First-principles data

We ran GGA-PBEsol on AlTeS (space group No. 14) (+1.5% shear, axes [010] and [001]) (remark: doubtful) and found that its electronic density of states near the Fermi level (within about 0.4 eV) is 0.212 states/eV per atom.
We ran HSEsol+SOC on SnGa5Ba5 (space group No. 187) ((0001) plane strained biaxially by +2.4%) and found that its electronic density of states near the Fermi level (within about 0.4 eV) is 0.332 states/eV per atom.
We ran r²SCAN+D3(BJ) on Pt3TiSe6Te2 (space group No. 156) and found that its electronic density of states near the Fermi level (within about 0.4 eV) is 0.324 states/eV per atom, its spin polarisation of the electronic states near the Fermi level is 18.19 % and its maximum site-projected spin moment is 0.200 μB.
We ran SOGGA on Pt4Zr3Ge4 (space group No. 71) (constrained to the Zr3Ni4Ge4 lattice) and found that its electronic density of states near the Fermi level (within about 0.4 eV) is 0.292 states/eV per atom.
When Au6ZnGa (space group Pmmm) is calculated with DFT-LDA, the electronic density of states near the Fermi level (within about 0.4 eV) is 0.285 states/eV per atom.
We ran rev-vdW-DF2 on Al5CoRu5Ti (space group No. 119) and found that its electronic density of states near the Fermi level (within about 0.4 eV) is 0.687 states/eV per atom.
When Co6Nb4Ta3 (space group No. 166) is calculated with r2SCAN meta-GGA, the electronic density of states near the Fermi level (within about 0.4 eV) is 0.974 states/eV per atom.
When ReWMoNbSe8 (space group No. 25) ((010) plane strained biaxially by +0.75%) is calculated with rVV10, the electronic density of states near the Fermi level (within about 0.4 eV) is 0.468 states/eV per atom, the E_strained − E_unstrained is 1.211 meV/atom and the avg. in-plane stress (+ = tension) is 1.270 GPa.
When Ni6PtGe4 (space group P3m1) (+1.5% shear strain between [11-20] and [0001]) is calculated with SCAN+rVV10, the electronic density of states near the Fermi level (within about 0.4 eV) is 0.573 states/eV per atom.
When La4PS7 (space group No. 115) is calculated with GGA-PBEsol, the electronic density of states near the Fermi level (within about 0.4 eV) is 0.173 states/eV per atom.
When BaPbHfNbO6 (space group P42/mmc) is calculated with GGA-PBEsol (remark: doubtful: the average over energy may be far from the value at the Fermi level itself, and can even change the other way), the electronic density of states near the Fermi level (within about 0.4 eV) is 0.293 states/eV per atom.
We ran WC on Ti5Co6Ta (space group No. 65) (under an applied pressure of 20 GPa) and found that its electronic density of states near the Fermi level (within about 0.4 eV) is 1.092 states/eV per atom and its maximum site-projected spin moment is 0.000 μB.
We ran BEEF-vdW on Cu2Mn (space group No. 62) (constrained to the MnPt2 lattice) and found that its electronic density of states near the Fermi level (within about 0.4 eV) is 0.640 states/eV per atom and its maximum site-projected spin moment is 3.790 μB.
We ran WC on Al4NiCo5Ti2 (space group No. 139) and found that its electronic density of states near the Fermi level (within about 0.4 eV) is 0.691 states/eV per atom.
We ran DFT-LDA on Ni3Pt2Pd3 (space group No. 160) (ferromagnetic order) and found that its electronic density of states near the Fermi level (within about 0.4 eV) is 1.549 states/eV per atom, its spin polarisation of the electronic states near the Fermi level is -38.81 % and its maximum site-projected spin moment is 0.787 μB.
When AlFe2RuC (space group No. 123) (↑↑ spin arrangement) is calculated with r2SCAN meta-GGA, the electronic density of states near the Fermi level (within about 0.4 eV) is 0.609 states/eV per atom, the spin polarisation of the electronic states near the Fermi level is -31.61 % and the maximum site-projected spin moment is 2.127 μB.
We ran r2SCAN meta-GGA on Y3Al9N2 (space group No. 164) (constrained to the Al9In3N2 lattice) and found that its electronic density of states near the Fermi level (within about 0.4 eV) is 0.409 states/eV per atom.
When Fe2Co7Pt3 (space group Cm) is calculated with r2SCAN meta-GGA, the electronic density of states near the Fermi level (within about 0.4 eV) is 0.814 states/eV per atom, the spin polarisation of the electronic states near the Fermi level is -65.23 % and the maximum site-projected spin moment is 3.022 μB.
We ran GGA-PBEsol on Au4Y4SiGe3 (space group No. 8) and found that its electronic density of states near the Fermi level (within about 0.4 eV) is 0.358 states/eV per atom.
When SrMgZnSi2 (space group I-4) is calculated with r2SCAN meta-GGA, the electronic density of states near the Fermi level (within about 0.4 eV) is 0.218 states/eV per atom and the total-energy difference E − E(ordered I-4m2) is 4.830 meV/atom.
We ran OFR2 on TaWMoN3 (space group R3) (-0.75% uniaxial strain along [0001]) and found that its electronic density of states near the Fermi level (within about 0.4 eV) is 0.425 states/eV per atom.
When VCoGe (space group P42/mmc) is calculated with GGA-PBEsol, the electronic density of states near the Fermi level (within about 0.4 eV) is 0.946 states/eV per atom and the total-energy difference E − E(ordered F-43m) is 283.7 meV/atom.
We ran r²SCAN+rVV10 on TaSe2 (space group P-6m2) and found that its electronic density of states near the Fermi level (within about 0.4 eV) is 0.636 states/eV per atom.
We ran r²SCAN+rVV10 on Pt3NbS8 (space group No. 164) ((0001) plane strained biaxially by +1.2%) and found that its electronic density of states near the Fermi level (within about 0.4 eV) is 0.196 states/eV per atom.